monoclinic Ag2AlF6 (space group P21/c, no. 14) by DFT (r2SCAN) → log moment slope with log volume 0.06, hydrostatic bulk modulus 39.9 GPa
BaLaNiNbO6 (space group P1) by r2SCAN+U → log moment slope with log volume 0.00, hydrostatic bulk modulus 151 GPa
tetragonal PtAlO4 (space group I41md, no. 109) by DFT (r2SCAN) → log moment slope with log volume 0.14, hydrostatic bulk modulus 243 GPa
cubic VMnRuAl (space group F-43m, no. 216) by DFT (r2SCAN) → log moment slope with log volume 4.36, hydrostatic bulk modulus 161 GPa